Task: estimate the HSE06 result for the point defect C_Al in CuAu-ordered GaAlAs2 (#115) (an ordered alloy, with the pure elements as reservoirs) (remark: not checked against measurements).
Answer: formation energy with Fermi level in mid gap 5.24 eV, most stable charge with Fermi level in mid gap 1 e, formation energy with Fermi level at valence band top (charge +1) 4.32 eV, formation energy with Fermi level at valence band top (charge 0) 5.70 eV and formation energy with Fermi level at valence band top (charge -1) 7.19 eV

Task: estimate the rev-vdW-DF2 with HSE06 band edges result for the point defect Ta_Te in paratellurite (TeO2) (with the pure elements as reservoirs) (remark: not checked against measurements).
Answer: formation energy with Fermi level in mid gap -5.11 eV and most stable charge with Fermi level in mid gap 1 e

Q: What does HSE06 give for the point defect C_i in HfSiO4 (#141) (with the pure elements as reservoirs) (remark: a lower state may be missing; not checked against measurements)?
A: The formation energy with Fermi level in mid gap is 7.06 eV, the most stable charge with Fermi level in mid gap is 0.00 e, the formation energy with Fermi level at valence band top (charge +4) is -6.23 eV, the formation energy with Fermi level at valence band top (charge +2) is 0.03 eV, the formation energy with Fermi level at valence band top (charge 0) is 7.06 eV and the formation energy with Fermi level at valence band top (charge -1) is 11.27 eV.

Task: estimate the r2SCAN with HSE06 band edges result for W on Ti's site in tetragonal BaTiO3 (P4mm) (with the pure elements as reservoirs) (remark: the perfect host is probably unstable at 0 K; not checked against measurements).
Answer: formation energy with Fermi level in mid gap 0.94 eV and most stable charge with Fermi level in mid gap 2 e

Task: estimate the rev-vdW-DF2 with HSE06 band edges result for interstitial B in rutile SnO2 (P42/mnm) (with the pure elements as reservoirs) (remark: a lower state may be missing; an unsure finite-size correction; not checked against measurements).
Answer: formation energy with Fermi level in mid gap -3.98 eV and most stable charge with Fermi level in mid gap 3 e

Q: What does HSE06 give for the point defect Sb_Sr in orthorhombic SrBi2Ta2O9 (#36) (with the pure elements as reservoirs) (remark: not checked against measurements)?
A: The formation energy with Fermi level in mid gap is 4.67 eV, the most stable charge with Fermi level in mid gap is 1 e, the formation energy with Fermi level at valence band top (charge +3) is 0.07 eV and the formation energy with Fermi level at valence band top (charge +1) is 2.78 eV.

Task: estimate the r2SCAN with HSE06 band edges result for the point defect F_i in zincblende AlAs (#216) (with the pure elements as reservoirs) (remark: a lower state may be missing; not checked against measurements).
Answer: formation energy with Fermi level in mid gap -2.88 eV and most stable charge with Fermi level in mid gap -1 e

Task: estimate the r2SCAN with HSE06 band edges result for Ta on Ga's site in zinc-blende GaP (F-43m) (in the growth that favours it most, with chemical potentials relative to the elements of -1.85 eV for Ta and -0.85 eV for Ga) (remark: not checked against measurements).
Answer: formation energy with Fermi level in mid gap 2.94 eV

Q: What does HSE06 give for the point defect Zn_Cd in wurtzite CdS (#186) (with the pure elements as reservoirs) (remark: not checked against measurements)?
A: The formation energy with Fermi level in mid gap is -0.38 eV, the most stable charge with Fermi level in mid gap is 0.00 e and the formation energy with Fermi level at valence band top (charge 0) is -0.38 eV.

Task: estimate the rev-vdW-DF2 with HSE06 band edges result for the point defect Pb_Ge in α-GeTe (#160) (with the pure elements as reservoirs) (remark: not checked against measurements).
Answer: formation energy with Fermi level in mid gap -0.15 eV and most stable charge with Fermi level in mid gap 0.00 e

Task: estimate the rev-vdW-DF2 with HSE06 band edges result for interstitial Na in 4H-SiC (P63mc) (with the pure elements as reservoirs) (remark: a lower state may be missing; not checked against measurements).
Answer: formation energy with Fermi level in mid gap 5.61 eV and most stable charge with Fermi level in mid gap 1 e

Q: What does rev-vdW-DF2 with HSE06 band edges give for C on Al's site in Al7BN8 (Cm) (an ordered alloy, on the 4b site with 4 N neighbours at a mean 1.90 Å, with the pure elements as reservoirs) (remark: not checked against measurements)?
A: The formation energy with Fermi level in mid gap is 5.30 eV and the most stable charge with Fermi level in mid gap is 1 e.

Task: estimate the rev-vdW-DF2 with HSE06 band edges result for B-site Zn in cubic AsB (F-43m) (using elemental reference phases for the atomic chemical potentials) (remark: not checked against measurements).
Answer: formation energy with Fermi level in mid gap 1.49 eV and most stable charge with Fermi level in mid gap -1 e

Q: What does HSE06 give for the point defect Ga_Ge in GeSi3 (#115) (an ordered alloy, with the pure elements as reservoirs) (remark: not checked against measurements)?
A: The formation energy with Fermi level in mid gap is 0.48 eV, the most stable charge with Fermi level in mid gap is -1 e, the formation energy with Fermi level at valence band top (charge 0) is 0.76 eV and the formation energy with Fermi level at valence band top (charge -1) is 0.94 eV.

Q: What does r2SCAN with HSE06 band edges give for the point defect Ag_i in C-type Y2O3 (with the pure elements as reservoirs) (remark: a lower state may be missing; not checked against measurements)?
A: The formation energy with Fermi level in mid gap is 3.46 eV and the most stable charge with Fermi level in mid gap is 1 e.

Task: estimate the rev-vdW-DF2 with HSE06 band edges result for the point defect Cu_Li in LiNbO3-type LiTaO3 (with the pure elements as reservoirs) (remark: not checked against measurements).
Answer: formation energy with Fermi level in mid gap 3.53 eV and most stable charge with Fermi level in mid gap 0.00 e

Task: estimate the HSE06 result for the point defect H_P in cubic AlP (with the pure elements as reservoirs) (remark: not checked against measurements).
Answer: formation energy with Fermi level in mid gap 3.93 eV, most stable charge with Fermi level in mid gap 2 e, formation energy with Fermi level at valence band top (charge +2) 1.65 eV, formation energy with Fermi level at valence band top (charge 0) 4.04 eV and formation energy with Fermi level at valence band top (charge -1) 6.25 eV

Q: What does rev-vdW-DF2 with HSE06 band edges give for the point defect Fe_i in B4C (#8) (with the pure elements as reservoirs) (remark: a lower state may be missing; not checked against measurements)?
A: The formation energy with Fermi level in mid gap is 3.54 eV and the most stable charge with Fermi level in mid gap is 0.00 e.

Task: estimate the r2SCAN with HSE06 band edges result for the point defect Si_Pb in Pb2ZrTiO6 (#160) (on the 3a site with 9 O neighbours at a mean 2.77 Å, with the pure elements as reservoirs) (remark: not checked against measurements).
Answer: formation energy with Fermi level in mid gap -1.84 eV and most stable charge with Fermi level in mid gap 2 e

Q: What does r2SCAN with HSE06 band edges give for the point defect Na_i in Si2ON2 (#36) (with the pure elements as reservoirs) (remark: a lower state may be missing; not checked against measurements)?
A: The formation energy with Fermi level in mid gap is -0.62 eV and the most stable charge with Fermi level in mid gap is 1 e.

Q: What does rev-vdW-DF2 with HSE06 band edges give for the point defect Si_Hf in HfZrO4 (#2) (an ordered alloy, with the pure elements as reservoirs) (remark: not checked against measurements)?
A: The formation energy with Fermi level in mid gap is 4.56 eV and the most stable charge with Fermi level in mid gap is 0.00 e.

Task: estimate the rev-vdW-DF2 with HSE06 band edges result for the point defect P_i in zincblende InAs (#216) (with the pure elements as reservoirs) (remark: a lower state may be missing; not checked against measurements).
Answer: formation energy with Fermi level in mid gap 2.19 eV and most stable charge with Fermi level in mid gap 1 e

Q: What does HSE06 give for a vanadium atom occupying a Ga lattice site in cubic GaAs (with the pure elements as reservoirs) (remark: a hybrid suits this metal reservoir poorly; not checked against measurements)?
A: The formation energy with Fermi level in mid gap is 0.31 eV, the most stable charge with Fermi level in mid gap is 0.00 e, the formation energy with Fermi level at valence band top (charge 0) is 0.31 eV and the formation energy with Fermi level at valence band top (charge -1) is 1.55 eV.

Q: What does rev-vdW-DF2 with HSE06 band edges give for the point defect B_W in tungstenite (WS2) (#194) (with the pure elements as reservoirs) (remark: not checked against measurements)?
A: The formation energy with Fermi level in mid gap is 4.83 eV and the most stable charge with Fermi level in mid gap is -1 e.